DD-RSH-CAM predicts that F on As's site in CuAu-ordered GaAlAs2 (space group P-4m2) (an ordered alloy) has a closest fluorine–aluminum distance, charge state +2 of 1.88 angstrom, an off-center displacement of F (charge state +2) of 0.93 angstrom, a closest fluorine–aluminum distance, charge state 0 of 1.85 angstrom, an off-center displacement of F (charge state 0) of 1.30 angstrom, a closest fluorine–aluminum distance, charge state -2 of 1.75 angstrom and an off-center displacement of F (charge state -2) of 1.39 angstrom.